Calculated properties

1. ScNbIr2Bi2 in Pmn21: DFT (r2SCAN) mean electron mass 0.32 m_e
2. MnVO4 in Cmcm: r²SCAN+U mean electron mass 2.70 m_e
3. C16H10AgClN2O4 in Pc: r²SCAN+rVV10 mean electron mass 2.80 m_e
4. Bi4VTe7 in P-3m1: r²SCAN+rVV10 mean electron mass 0.31 m_e
5. BaNpO3 in Pm-3m: DFT (r2SCAN) mean electron mass 1.60 m_e
6. FeAlTeO6 in P-31c: r²SCAN+U mean electron mass 6.20 m_e
7. Li6TeS2 in I4/mmm: DFT (r2SCAN) mean electron mass 0.42 m_e
8. AuGaTe in P21/c: r²SCAN+rVV10 mean electron mass 0.16 m_e
9. Tl2ZnFeF6 in Immm: r²SCAN+U mean electron mass 0.53 m_e
10. K2CdSnBr6 in R3: r²SCAN+rVV10 mean electron mass 0.42 m_e
11. Te2I in Pnma: r²SCAN+rVV10 mean electron mass 0.27 m_e
12. TmAgSe2 in P212121: DFT (r2SCAN) mean electron mass 0.87 m_e
13. Rb2Li2PuSe4 in C2/m: r²SCAN+rVV10 mean electron mass 6.60 m_e
14. ZnO in I4/m: DFT (r2SCAN) mean electron mass 0.28 m_e; vs measured: ZnO (hexagonal (C6v), P63mc): electron mass = 0.28 m_e (single crystal)
15. AgZnIrF6 in P-31c: DFT (r2SCAN) mean electron mass 0.53 m_e
16. Ca2Ti6O11N2 in Cm: DFT (r2SCAN) mean electron mass 1.50 m_e
17. C10H10Br2CdN2 in Pnnm: r²SCAN+rVV10 mean electron mass 4.40 m_e
18. JBW-type SiO2: DFT (r2SCAN) mean electron mass 0.62 m_e; vs measured: SiO2 (amorphous): electron mass = 0.5 m_e (film, tunnelling effective mass, thermally grown thin oxide, Fowler-Nordheim tunnelling)
19. Tl5SbS4Cl2 in Amm2: r²SCAN+rVV10 mean electron mass 0.35 m_e
20. K2SnGeCl6 in R3: r²SCAN+rVV10 mean electron mass 0.79 m_e
21. NiMnI4 in R-3m: r²SCAN+U+rVV10 mean electron mass 2.50 m_e
22. K2NaScBi2 in Ibam: r²SCAN+rVV10 mean electron mass 1.90 m_e
23. C4H12N2O13Si6 in C2/c: r²SCAN+rVV10 mean electron mass 0.67 m_e
24. Cs2U2S5 in Cmce: r²SCAN+rVV10 mean electron mass 9.30 m_e